DFT results

Q: What does DFT (r2SCAN) give for cubic caesium silver antimony chloride (1 1 0)?
A: The surface energy is 0.20 J/m².

Q: What does DFT (r2SCAN) give for the (100) surface of calcium ferrite-type CaAl2O4 [Pnma]?
A: The surface energy is 1.45 J/m².

Task: estimate the DFT (r2SCAN) result for the (0 0 1) surface plane of manganese aluminum nitride MnAl$_3$N$_4$ [Cm].
Answer: surface energy 1.81 J/m²

Q: What does DFT (r2SCAN) give for intermetallic Mn$_2$Pd$_2$Al (1 0 5) [I4/mmm]?
A: The surface energy is 1.56 J/m².

Task: estimate the r2SCAN+rVV10 result for the (1 1 0) surface plane of niobium iron cobalt antimonide Nb$_4$Fe$_4$CoSb$_4$ [P-43m].
Answer: surface energy 1.86 J/m²

Task: estimate the r2SCAN+rVV10 result for the (1 0 0) surface plane of magnesium tin antimonide MgSnSb$_2$ [I-42d].
Answer: surface energy 0.61 J/m²

Task: estimate the DFT (r2SCAN) result for the (2 0 1) surface plane of niobium molybdenum bismuth antimonide Nb$_5$MoBiSb [Pmm2].
Answer: surface energy 2.05 J/m²

Task: estimate the DFT (r2SCAN) result for Mn$_2$Co$_4$SiAs (1 1 2) [P4/mmm].
Answer: surface energy 2.00 J/m²

Q: What does r2SCAN+rVV10 give for Cs$_8$CrO$_5$(N$_3$)$_3$F (-1 1 1) [P1] (non-spin-polarized) (remark: perhaps lowered by a distortion)?
A: The surface energy is 0.24 J/m².

Task: estimate the DFT (r2SCAN) result for nickel monophosphide (0 0 1) [Pbca] (non-spin-polarized).
Answer: surface energy 0.95 J/m²

Q: What does DFT (r2SCAN) give for intermetallic Ti$_2$Sn (0001) [P6$_3$/mmc]?
A: The surface energy is 1.63 J/m².

Task: estimate the DFT (r2SCAN) result for intermetallic ScTi$_3$Co$_3$Pd$_9$ (0001) [R-3m].
Answer: surface energy 1.65 J/m²

Task: estimate the r2SCAN+rVV10 result for the (1 1 1) surface plane of indium tin arsenide InSn$_2$As [Pmmn].
Answer: surface energy 0.70 J/m²

Task: estimate the r2SCAN+rVV10 result for Zn$_2$SnSbAsTe (11-20) [P3m1].
Answer: surface energy 0.54 J/m²

Task: estimate the r2SCAN+rVV10 result for the (11-20) surface plane of lithium copper telluride LiCuTe [P6$_3$mc].
Answer: surface energy 0.62 J/m²

Q: What does DFT (r2SCAN) give for intermetallic ZrCo$_3$ (10-11) [R-3m]?
A: The surface energy is 2.27 J/m².

Task: estimate the DFT (r2SCAN) result for the (012) surface of MnCo2B [Immm] (remark: perhaps lowered by a distortion).
Answer: surface energy 1.52 J/m²

Task: estimate the r2SCAN+rVV10 result for arsenious oxide (11-20) [R3m].
Answer: surface energy 0.09 J/m²

Task: estimate the DFT (r2SCAN) result for the (22-1) surface of NbO(PO4) [Cc] (remark: may be polar).
Answer: surface energy 1.21 J/m²

Task: estimate the DFT (r2SCAN) result for intermetallic Ca$_3$Fe$_4$Sn$_{13}$ (1 1 0) [Pm-3n].
Answer: surface energy 0.67 J/m²

Task: estimate the DFT (r2SCAN) result for intermetallic Fe$_7$CoRh$_6$ (14-50) [R-3].
Answer: surface energy 2.14 J/m²

Q: What does DFT (r2SCAN) give for titanium(IV) oxide (1 1 0) [Pn-3m] (remark: perhaps lowered by a distortion)?
A: The surface energy is 0.50 J/m².
In the lab, TiO2 (rutile, P42/mnm) shows a mean surface energy of 2.2 J/m² (anhydrous surface).

Task: estimate the DFT (r2SCAN) result for the (1 0 0) surface plane of mercury tin arsenide HgSnAs$_2$ [I-42d].
Answer: surface energy 0.56 J/m²

Task: estimate the r2SCAN+rVV10 result for the (211) surface of Mo3Co4ZnGe4 [I-42m] (no spin) (remark: may be polar).
Answer: surface energy 2.73 J/m²